Simulation summary

Formula; System; Method; Remark; Electric quadrupole coupling constant C_Q of the ²H nucleus [MHz]; Asymmetry ηQ of the quadrupole coupling tensor
gallium zinc oxide (amorphous, 1 Ga per 5 Zn); "H atom (of a hydroxyl; nearest O at 0.990 and 1.70 Å; its O has Zn at 2.00 Å (which has 3 O), Zn at 2.10 Å (4 O), Zn at 2.20 Å (5 O)) at interstitial H (charge -1; as a hydroxyl; nearest metals Zn at 2.3 Å, Zn at 2.4 Å, Zn at 2.6 Å, Ga at 2.6 Å and Zn at 2.6 Å)"; HSE06 on r2SCAN geometries; "such values missed their lab check, which had only other elements; a learned potential made the glass; metals trap two of the electrons, and in HSE06 such forms are almost never as stable as charge +1; includes a lasting rearrangement of the glass"; 0.216; 0.02
amorphous In-Zn oxide (In:Zn = 1:2); "H atom (of a hydroxyl; nearest O at 0.980 and 1.80 Å; its O has Zn at 1.99 Å (which has 4 O), In at 2.23 Å (6 O), In at 2.35 Å (5 O)) at interstitial H (charge -1; as a hydroxyl; nearest metals Zn at 2.2 Å, Zn at 2.2 Å, Zn at 2.6 Å, In at 2.7 Å and In at 2.9 Å)"; HSE06 on r2SCAN geometries; "such values missed their lab check, which had only other elements; a learned potential made the glass; it may ionize in a larger cell; metals trap two of the electrons, and in HSE06 such forms are almost never as stable as charge +1"; 0.242; 0.09
indium gallium oxide (amorphous, 1 In per 5 Ga); "H atom (neighbours Ga at 1.64 Å (which has 3 O), Ga at 1.79 Å (4 O); nearest O at 2.49 and 2.70 Å) at an O vacancy holding one H (charge +1; as H on metal; the missing O was bonded to 1 In and 2 Ga; nearest metals Ga at 1.7 Å, Ga at 1.8 Å, In at 2.6 Å, Ga at 3.3 Å and In at 3.7 Å)"; HSE06 on r2SCAN geometries; "such values missed their lab check, which had only other elements; a learned potential made the glass"; 0.104; 0.02
indium gallium oxide (amorphous, 3 In per 1 Ga); "H atom (of a hydroxyl; nearest O at 0.974 and 1.93 Å; its O has Ga at 2.11 Å (which has 6 O), In at 2.27 Å (6 O), In at 2.57 Å (6 O)) at interstitial H (charge +1; as a hydroxyl; nearest metals Ga at 2.4 Å, In at 2.6 Å, In at 2.7 Å, In at 2.8 Å and In at 3.1 Å)"; DFT-r2SCAN; "such values missed their lab check, which had only other elements; a learned potential made the glass"; 0.268; 0.02
amorphous Ga-Zn oxide (Ga:Zn = 2:1); "H atom (neighbours Ga at 1.62 Å (which has 4 O), Zn at 1.93 Å (4 O); nearest O at 2.43 and 2.44 Å) at an O vacancy holding two H (charge 0; as two H on metals; the missing O was bonded to 2 Ga and 2 Zn; nearest metals Ga at 2.2 Å, Ga at 2.4 Å, Zn at 2.5 Å, Zn at 2.6 Å and Ga at 3.6 Å)"; HSE06 on r2SCAN geometries; "such values missed their lab check, which had only other elements; a learned potential made the glass"; 0.069; 0.22
indium gallium oxide (amorphous, 2 In per 1 Ga); "H atom (neighbours In at 1.96 Å (which has 6 O), In at 2.00 Å (5 O); nearest O at 2.65 and 2.67 Å) at interstitial H (charge -1; as H on metal; nearest metals In at 2.0 Å, In at 2.0 Å, Ga at 3.0 Å, Ga at 3.2 Å and In at 3.5 Å)"; DFT-r2SCAN; "such values missed their lab check, which had only other elements; a learned potential made the glass; usually not the lowest form at this charge; includes a lasting rearrangement of the glass"; 0.034; 0.55
amorphous indium gallium zinc oxide with an atomic ratio of In:Ga:Zn = 1:4:1; "H atom (of a hydroxyl; nearest O at 0.965 and 2.16 Å; its O has In at 2.08 Å (which has 5 O), Ga at 2.13 Å (5 O), In at 2.36 Å (6 O)) at interstitial H (charge -1; as a hydroxyl; nearest metals Ga at 2.5 Å, Ga at 2.7 Å, In at 2.7 Å, In at 2.7 Å and Zn at 2.8 Å)"; HSE06 on r2SCAN geometries; "such values missed their lab check, which had only other elements; a learned potential made the glass; metals trap two of the electrons, and in HSE06 such forms are almost never as stable as charge +1; includes a lasting rearrangement of the glass"; 0.298; 0.03
amorphous indium gallium zinc oxide with an atomic ratio of In:Ga:Zn = 2:1:3; "H atom (of a hydroxyl; nearest O at 0.997 and 1.74 Å; its O has Zn at 2.01 Å (which has 4 O), Zn at 2.05 Å (4 O), In at 2.42 Å (5 O)) at an O vacancy holding two H (charge +2; as one H on metal and a hydroxyl; the missing O was bonded to 2 In and 2 Zn; nearest metals In at 2.1 Å, In at 2.2 Å, Zn at 2.6 Å, Zn at 3.1 Å and Zn at 3.2 Å)"; HSE06 on r2SCAN geometries; "such values missed their lab check, which had only other elements; a learned potential made the glass"; 0.202; 0.02
amorphous InGaZnO4 (cooled at 3 K/ps); "H atom (of a hydroxyl; nearest O at 0.967 and 2.08 Å; its O has Zn at 2.00 Å (which has 3 O), In at 2.08 Å (6 O)) at interstitial H (charge -1; as a hydroxyl; nearest metals Zn at 2.5 Å, In at 2.5 Å, Zn at 2.5 Å, In at 2.6 Å and Zn at 2.6 Å)"; LAK on r2SCAN geometries; "such values missed their lab check, which had only other elements; a learned potential made the glass; it may ionize in a larger cell; metals trap two of the electrons, and in HSE06 such forms are almost never as stable as charge +1; includes a lasting rearrangement of the glass"; 0.288; 0.08
indium zinc oxide (amorphous, 1 In per 3 Zn); "H atom (of a hydroxyl; nearest O at 0.977 and 1.96 Å; its O has Zn at 2.03 Å (which has 5 O), In at 2.23 Å (5 O)) at two interstitial H from a split H2 (charge 0; as one H on metal and a hydroxyl; the metals nearest to either H are Zn at 1.6 Å, Zn at 1.7 Å, Zn at 2.5 Å, Zn at 2.5 Å and In at 2.7 Å)"; LAK on r2SCAN geometries; "such values missed their lab check, which had only other elements; a learned potential made the glass; includes a lasting rearrangement of the glass"; 0.260; 0.01
amorphous-phase Ga2O3; "H atom (of a hydroxyl; nearest O at 1.006 and 1.54 Å; its O has Ga at 1.83 Å (which has 4 O), Ga at 1.94 Å (4 O)) at interstitial H (charge +1; as a hydroxyl; nearest metals Ga at 2.3 Å, Ga at 2.4 Å, Ga at 2.4 Å, Ga at 2.5 Å and Ga at 2.9 Å)"; DFT-r2SCAN; "such values missed their lab check, which had only other elements; a learned potential made the glass"; 0.169; 0.19
amorphous In-Ga-Zn oxide (In:Ga:Zn = 2:3:1); "H atom (neighbours In at 1.77 Å (which has 3 O), Ga at 1.85 Å (4 O); nearest O at 2.44 and 2.46 Å; H at 2.19 Å) at an O vacancy holding two H (charge 0; as two H on metals; the missing O was bonded to 1 In and 2 Ga; nearest metals In at 1.9 Å, Ga at 2.0 Å, Ga at 2.5 Å, Ga at 3.2 Å and Ga at 3.6 Å)"; HSE06 on r2SCAN geometries; "such values missed their lab check, which had only other elements; a learned potential made the glass; includes a lasting rearrangement of the glass"; 0.075; 0.14
gallium zinc oxide (amorphous, 1 Ga per 2 Zn); "H atom (neighbours Zn at 1.64 Å (which has 4 O), Zn at 1.66 Å (3 O); nearest O at 2.58 and 2.62 Å) at interstitial H (charge -1; as H on metal; nearest metals Zn at 1.6 Å, Zn at 1.7 Å, Zn at 2.3 Å, Zn at 2.5 Å and Ga at 2.9 Å)"; DFT-r2SCAN; "such values missed their lab check, which had only other elements; a learned potential made the glass; usually not the lowest form at this charge"; 0.073; 0.32
amorphous indium gallium zinc oxide with an atomic ratio of In:Ga:Zn = 1:2:1; "H atom (of a hydroxyl; nearest O at 0.994 and 1.67 Å; its O has In at 2.20 Å (which has 5 O), In at 2.20 Å (6 O), Ga at 2.29 Å (5 O)) at interstitial H (charge -1; as a hydroxyl; nearest metals In at 2.6 Å, In at 2.6 Å, Ga at 2.7 Å, Ga at 2.8 Å and Ga at 3.0 Å)"; LAK on r2SCAN geometries; "such values missed their lab check, which had only other elements; a learned potential made the glass; metals trap two of the electrons, and in HSE06 such forms are almost never as stable as charge +1; includes a lasting rearrangement of the glass"; 0.203; 0.09
amorphous Ga-Zn oxide (Ga:Zn = 5:1); "H atom (neighbours Ga at 1.56 Å (which has 3 O); nearest O at 2.36 and 2.68 Å) at an O vacancy with one H 3.9 Å away (charge +1; as H on metal; the missing O was bonded to 3 Ga; the metals nearest to the vacant site are Ga at 1.8 Å, Ga at 2.1 Å, Ga at 2.4 Å, Ga at 2.9 Å and Ga at 3.2 Å)"; DFT-r2SCAN; "such values missed their lab check, which had only other elements; a learned potential made the glass"; 0.073; 0.07
indium zinc oxide (amorphous, 5 In per 1 Zn); "H atom (neighbours Zn at 1.73 Å (which has 3 O), In at 2.13 Å (5 O), In at 2.28 Å (4 O); nearest O at 2.69 and 2.83 Å) at an O vacancy holding one H (charge +1; as H on metal; the missing O was bonded to 2 In and 2 Zn; nearest metals Zn at 1.9 Å, In at 2.2 Å, In at 2.3 Å, Zn at 2.7 Å and In at 3.8 Å)"; HSE06 on r2SCAN geometries; "such values missed their lab check, which had only other elements; a learned potential made the glass"; 0.033; 0.63
amorphous In-Ga oxide (In:Ga = 1:2); "H atom (of a hydroxyl; nearest O at 0.982 and 2.06 Å; its O has Ga at 1.94 Å (which has 4 O), Ga at 2.04 Å (6 O), In at 2.46 Å (3 O)) at interstitial H (charge -1; as a hydroxyl; nearest metals Ga at 2.5 Å, Ga at 2.6 Å, In at 2.9 Å, In at 3.1 Å and Ga at 3.3 Å)"; HSE06 on r2SCAN geometries; "such values missed their lab check, which had only other elements; a learned potential made the glass; it may ionize in a larger cell; metals trap two of the electrons, and in HSE06 such forms are almost never as stable as charge +1"; 0.250; 0.03
indium zinc oxide (amorphous, 1 In per 5 Zn); "H atom (neighbours Zn at 1.70 Å (which has 3 O), In at 2.08 Å (5 O); nearest O at 2.86 and 2.87 Å) at an O vacancy holding one H (charge -1; as H on metal; the missing O was bonded to 2 In and 2 Zn; nearest metals Zn at 1.8 Å, In at 2.3 Å, In at 2.4 Å, Zn at 2.7 Å and Zn at 3.6 Å)"; LAK on r2SCAN geometries; "such values missed their lab check, which had only other elements; a learned potential made the glass; it may ionize in a larger cell; metals trap two of the electrons, and in HSE06 such forms are almost never as stable as charge +1"; 0.053; 0.19
amorphous indium gallium zinc oxide with an atomic ratio of In:Ga:Zn = 5:1:6; "H atom (neighbours Zn at 1.54 Å (which has 3 O), In at 2.03 Å (4 O); nearest O at 2.34 and 2.77 Å) at an O vacancy with one H 2.6 Å away (charge -1; as H on metal; the missing O was bonded to 2 In and 2 Zn; the metals nearest to the vacant site are In at 1.6 Å, In at 1.9 Å, Zn at 2.6 Å, Zn at 2.7 Å and Zn at 2.9 Å)"; LAK on r2SCAN geometries; "such values missed their lab check, which had only other elements; a learned potential made the glass; it may ionize in a larger cell; metals trap two of the electrons, and in HSE06 such forms are almost never as stable as charge +1"; 0.086; 0.21
amorphous indium gallium zinc oxide with an atomic ratio of In:Ga:Zn = 10:1:1; "H atom (neighbours Zn at 1.78 Å (which has 5 O), In at 1.92 Å (6 O); nearest O at 2.50 and 2.57 Å) at interstitial H (charge -1; as H on metal; nearest metals Zn at 1.8 Å, In at 1.9 Å, In at 2.9 Å, In at 3.3 Å and In at 3.4 Å)"; HSE06 on r2SCAN geometries; "such values missed their lab check, which had only other elements; a learned potential made the glass; the structure isn't a minimum in HSE06; usually not the lowest form at this charge"; 0.040; 0.56
amorphous indium gallium zinc oxide with an atomic ratio of In:Ga:Zn = 3:1:2; "H atom (neighbours Ga at 1.60 Å (which has 3 O), In at 2.22 Å (4 O), In at 2.39 Å (5 O); nearest O at 2.49 and 2.71 Å) at an O vacancy holding one H (charge -1; as H on metal; the missing O was bonded to 3 In and 1 Ga; nearest metals In at 2.0 Å, Ga at 2.1 Å, In at 2.2 Å, In at 2.2 Å and Zn at 3.3 Å)"; DFT-r2SCAN; "such values missed their lab check, which had only other elements; a learned potential made the glass; it may ionize in a larger cell; metals trap two of the electrons, and in HSE06 such forms are almost never as stable as charge +1"; 0.068; 0.32
amorphous Ga-Zn oxide (Ga:Zn = 1:1); "H atom (neighbours Zn at 1.65 Å (which has 4 O), Zn at 1.82 Å (4 O); nearest O at 2.68 and 2.72 Å) at interstitial H (charge -1; as H on metal; nearest metals Zn at 1.7 Å, Zn at 1.8 Å, Ga at 3.0 Å, Ga at 3.1 Å and Ga at 3.1 Å)"; HSE06 on r2SCAN geometries; "such values missed their lab check, which had only other elements; a learned potential made the glass; usually not the lowest form at this charge"; 0.069; 0.11